First-principles data

r²SCAN+D3(BJ) predicts that a Sb substitutional on Se (site 3 of 4) in Nb2WReSe8 (Pmm2, orthorhombic) (1-in-16 replacement) has a DOS within ~0.4 eV of E_F of 0.308 states/eV per atom, a spin polarization near E_F of -20.06 %, a net magnetic moment of the simulation cell (spin only) of 3.236 μ_B and a maximum spin magnetic moment on a single atom of 0.475 μ_B.
r²SCAN+SOC gives neutral H at an interstitial site in La2TiIr3Si4 (P-4m2, tetragonal) (supercell of 30 atoms) a DOS within ~0.4 eV of E_F of 0.561 states/eV per atom.
HSE06 gives a neutral N-site vacancy (next to 1 Hf, 1 Ti and 4 V) in HfTi2VN4 (P4mm, tetragonal) (supercell of 32 atoms) a DOS within ~0.4 eV of E_F of 0.313 states/eV per atom.
MS-B86bl gives Ti2NbPd9 (P4/mmm, tetragonal) a DOS within ~0.4 eV of E_F of 1.059 states/eV per atom.